First-principles data

formula  case  method  result
gaseous SiHMe2Cl⁺  doublet, cation of: chlorodimethylsilane  ωB97X-D3(BJ)  Hirshfeld spin population of the monatomic H ligand on the central Si 0.03; minimum Hirshfeld spin population on a single methyl ligand 0.05; highest Hirshfeld spin population among the methyl ligands 0.64; net Hirshfeld spin population at the Cl site 0.10
gaseous Si(O)H(OH)⁻  doublet, anion of: hydrido(hydroxo)oxosilicon  ωB97X-D3(BJ)  Hirshfeld spin population of the monatomic H ligand on the central Si 0.10; OH ligand Hirshfeld spin population 0.08